Simulation summary

Ti$_{5}$Pt$_{4}$Au (space group P4/mmm); EAM (force field); lowest ω$_{opt}$(Γ) (< 0 if imaginary) 31.14 cm-1
carbon dioxide (CO$_{2}$) (space group Pnma), pressurized to 3 GPa; r²SCAN+D3(BJ); lowest ω$_{opt}$(Γ) (< 0 if imaginary) 61.62 cm-1
Li$_{2}$V$_{2}$Se$_{3}$S (space group P3m1); PET-OMAD-S (machine-learned potential); lowest ω$_{opt}$(Γ) (< 0 if imaginary) 56.21 cm-1
Ga2AlAs3 (space group I-4m2), -1.2% biaxial strain in the (001) plane; GFN1-xTB (tight binding); lowest ω$_{opt}$(Γ) (< 0 if imaginary) 56.80 cm-1
Y2PbC (space group P63/mmc); DFT (PBEsol); lowest ω$_{opt}$(Γ) (< 0 if imaginary) 40.27 cm-1
Pd$_{3}$Ag$_{2}$Pb (space group Cmmm); DFT (PBEsol); lowest ω$_{opt}$(Γ) (< 0 if imaginary) 76.67 cm-1
Au$_{2}$ZnO$_{4}$ (space group I4$_{1}$/a); MACE-MPA-0 (machine-learned potential); lowest ω$_{opt}$(Γ) (< 0 if imaginary) -25.98 cm-1
CaWF$_{6}$ (space group Fm$\bar{3}$m); PET-MAD-S 1.6 (machine-learned potential); lowest ω$_{opt}$(Γ) (< 0 if imaginary) 79.85 cm-1
Pd6NiGa (space group P4/mmm); PET-OMat-S (machine-learned potential); lowest ω$_{opt}$(Γ) (< 0 if imaginary) -25.78 cm-1
Y$_{2}$W (space group I4/mmm); SevenNet-0 (machine-learned potential); lowest ω$_{opt}$(Γ) (< 0 if imaginary) 84.53 cm-1
MgAgGaSe$_{3}$ (space group Cm); DFT (PBEsol); lowest ω$_{opt}$(Γ) (< 0 if imaginary) 31.57 cm-1
ordered Ba$_{0.5}$Sr$_{0.5}$Cd (space group R3m); DFT (PBEsol); lowest ω$_{opt}$(Γ) (< 0 if imaginary) 64.13 cm-1